With WC, we obtain for a neutral Ba vacancy in Ba2H3I (P-3m1) (24-atom cell, from the pure elements) (remark: doubtful: it includes the strain energy of another functional's geometry) a defect formation energy of 3.4 eV. Calculations on a neutral vacant Se site (Va(Se)) (next to 1 Ag, 2 Bi and 3 Sr) in SrAgBiSe3 (P21/m, #11) (pure-element reservoirs, 24-atom supercell) with DFT (LDA) (remark: doubtful: it includes the strain energy of another functional's geometry) yield a defect formation energy of 2.2 eV. With PET-OMat-S (machine-learned potential), we obtain for a neutral vacant P site (Va(P)) (next to 1 Ga and 3 In) in ordered In0.75Ga0.25P0.75As0.25 (Amm2, #38) (pure-element reservoirs, 32-atom supercell) a defect formation energy of 2.2 eV. With SevenNet-l3i5 (machine-learned potential), we obtain for a neutral vacant As site (Va(As)) in Y8As3Te4Se (R-3m, #166) (pure-element reservoirs, 32-atom supercell) a defect formation energy of 3.7 eV.